DFT results

* Si0.5Ge0.5(100) (2×1), H-capped on every dimer atom, with 6.5 nm⁻² of extra O added, recoil ejection of SiO from the surface, collective outward surface-normal recoil of 17.73 eV on SiO with its co-shared ligands, 1 Si-Ge, 2 Si-O and 1 O-Si substrate bonds, Si 2.45 Å below the highest atom, 1.22 nm² cell, 0 K, one trajectory: r²SCAN molecular dynamics rise of the SiO (at 80.94 fs) 3.52 Å, rise of the SiO (at 103.4 fs) 4.02 Å, rise of the SiO (at 125.9 fs) 4.51 Å